bond scission in Mo(NH)(CO)2* to give Mo(CO)2* and NH* on a β-Mo2N(001) slab terminated by Mo and N atoms
functional: r²SCAN+rVV10//rev-vdW-DF2
remark: the same calculation in rev-vdW-DF2 missed its lab check
activation barrier from the adsorbed reactant: 0.79 eV

the reaction SiClCH3* → SiCH3* + Cl* on Si-terminated MnP-type RhSi(011) (axes b < a < c)
functional: RPBE//rev-vdW-DF2
activation barrier from the adsorbed reactant: 0.19 eV

TiHI3(ads) → TiI3(ads) + H(ads) on Al-terminated γ-TiAl(110)
functional: r²SCAN+rVV10//rev-vdW-DF2
remark: the same calculation in rev-vdW-DF2 missed its lab check; the energy of spin polarization is rev-vdW-DF2's; the slab's lower magnetic state isn't used
activation barrier from the adsorbed reactant: 0.34 eV

reaction Rh(CH2CHCHCH2)(Cp)* → Rh(CH2CHCCH2)(Cp)* + H* on Rh(211)
functional: optB88-vdW//rev-vdW-DF2
remark: the same calculation in rev-vdW-DF2 missed its lab check
activation barrier from the adsorbed reactant: 1.13 eV
energy of the transition state relative to the gas-phase reactant: -2.66 eV

cleavage of adsorbed SiClF into adsorbed SiF and one Cl adatom on the Si-terminated (021) face of TiSi2 in the C49 structure (lattice constants ordered a < c < b)
functional: RPBE//rev-vdW-DF2
activation barrier from the adsorbed reactant: 0.83 eV

the reaction SiCl3* → SiCl2* + Cl* on Si-terminated hexagonal MoSi2(10-11)
functional: r²SCAN+rVV10//rev-vdW-DF2
remark: the same calculation in rev-vdW-DF2 missed its lab check; the saddle is mainly another motion than the bond's breaking
activation barrier from the adsorbed reactant: 0.32 eV

reaction Mo((CH3)3CN)2(N(CH3)2)2* → Mo(CH3C(CH2)(CH3)N)((CH3)3CN)(N(CH3)2)2* + H* on Mo(110) precovered with 14.3 Zn per nm², simulation cell of 1.75 nm² in the surface plane
functional: r²SCAN+rVV10//rev-vdW-DF2
remark: the same calculation in rev-vdW-DF2 missed its lab check on clean surfaces' barriers
activation barrier from the adsorbed reactant: 1.75 eV
energy of the transition state relative to the gas-phase reactant: 0.01 eV

the reaction BH2OC(CH3)(CHC(CH3)(O))* → acac* + BH2* on Ru(10-15), acac: acetylacetonate
functional: RPBE//rev-vdW-DF2
activation barrier from the adsorbed reactant: 0.55 eV
energy of the transition state relative to the gas-phase reactant: -0.55 eV

the reaction BO* → B* + O* on Al/Sc-terminated Al3Sc(111)
functional: rev-vdW-DF2
remark: this method missed its lab check; the saddle has no imaginary mode on a rigid slab; the surface itself rearranges
activation barrier from the adsorbed reactant: 0.53 eV

the reaction Ir(acac)(CO)2* → Ir(acac)(CO)* + CO* on Ir(111) precovered with 5.0 O per nm², 1.61 nm² cell, acac: acetylacetonate
functional: RPBE//rev-vdW-DF2
activation barrier from the adsorbed reactant: 0.41 eV
energy of the transition state relative to the gas-phase reactant: 0.11 eV
energy of the transition state less that on the clean surface, both relative to the gas: 0.29 eV

loss of one H atom from adsorbed CH3CHCH2 to the N/Ti-terminated TiN(100) surface, leaving CH3CCH2* and H*
functional: RPBE//rev-vdW-DF2
remark: the reactant is unbound in this method, so this means little
activation barrier from the adsorbed reactant: 1.48 eV

the reaction cyclo[CH2CH2CH2CHCHCH]* → chd* + H* on Ni(111), chd: 1,3-cyclohexadiene
functional: optB88-vdW//rev-vdW-DF2
remark: the same calculation in rev-vdW-DF2 missed its lab check
activation barrier from the adsorbed reactant: 0.66 eV

CH3C(CH)O(ads) → CH3CO(ads) + CH(ads) on W(110)
functional: optB88-vdW//rev-vdW-DF2
remark: the same calculation in rev-vdW-DF2 missed its lab check
activation barrier from the adsorbed reactant: 0.51 eV

the reaction PF2* → PF* + F* on Si-terminated CoSi2(111)
functional: r²SCAN+rVV10//rev-vdW-DF2
remark: the same calculation in rev-vdW-DF2 missed its lab check
activation barrier from the adsorbed reactant: 0.86 eV

reaction Cu(cyclo[CCH2CH2CHCHCH2CH2CH])* → Cu* + cyclo[CCH2CH2CHCHCH2CH2CH]* on Al-terminated θ-CuAl2(001)
functional: rev-vdW-DF2
remark: this method missed its lab check; the surface itself rearranges; the saddle has no imaginary mode on a rigid slab
activation barrier from the adsorbed reactant: 0.44 eV

the reaction CH2C* → CHC* + H* on Pt(111)
functional: rev-vdW-DF2
remark: this method missed its lab check
activation barrier from the adsorbed reactant: 1.50 eV

SiCH3* → CH3* + Si* step on the Si-terminated Mo3Si(110) slab
functional: r²SCAN+rVV10//rev-vdW-DF2
remark: the same calculation in rev-vdW-DF2 missed its lab check
activation barrier from the adsorbed reactant: 1.16 eV

decomposition of the PF adsorbate to F and P adatoms on mixed Al/Ir-terminated IrAl(110)
functional: rev-vdW-DF2
remark: this method missed its lab check; an adsorbate has partly split; the saddle has no imaginary mode on a rigid slab; the saddle is mainly another motion than the bond's breaking
activation barrier from the adsorbed reactant: 0.19 eV

reaction Ru(CH2C(CH)CH2)(CO)3* → Ru(CO)3* + CH2C(CH)CH2* on Ru/Si-terminated CsCl-type RuSi(110)
functional: RPBE//rev-vdW-DF2
activation barrier from the adsorbed reactant: 0.88 eV

H-transfer step from adsorbed CH3CH2CH2CH3 to the Co(0001) surface, CH3CH2CH2CH3* → CH3CH2CH2CH2* + H*
functional: RPBE//rev-vdW-DF2
remark: the reactant is unbound in this method, so this means little
activation barrier from the adsorbed reactant: 1.20 eV

reaction Ta((CH3)3CN)(NH2)* → Ta((CH3)3CN)* + NH2* on N-terminated ε-TaN(10-11)
functional: optB88-vdW//rev-vdW-DF2
remark: the same calculation in rev-vdW-DF2 missed its lab check
activation barrier from the adsorbed reactant: 0.95 eV

formation of dmap* and BH2* from BH2OCH(CH2N(CH3)2)(CH3)* on the (111) surface of copper, dmap: 1-dimethylamino-2-propoxide
functional: r²SCAN+rVV10//rev-vdW-DF2
remark: the same calculation in rev-vdW-DF2 missed its lab check
activation barrier from the adsorbed reactant: 1.07 eV
energy of the transition state relative to the gas-phase reactant: 0.01 eV

the reaction SiHBr3* → SiBr3* + H* on Si-terminated TiSi(210) (axes b < c < a)
functional: r²SCAN+rVV10//rev-vdW-DF2
remark: the same calculation in rev-vdW-DF2 missed its lab check; it probably has a faster way to split
activation barrier from the adsorbed reactant: 0.01 eV
energy of the transition state relative to the gas-phase reactant: -1.72 eV

reaction HCHO* → CH2* + O* on Si-terminated ZrSi2(021) (axes c < a < b)
functional: rev-vdW-DF2
remark: this method missed its lab check
activation barrier from the adsorbed reactant: 0.63 eV
energy of the transition state relative to the gas-phase reactant: -1.27 eV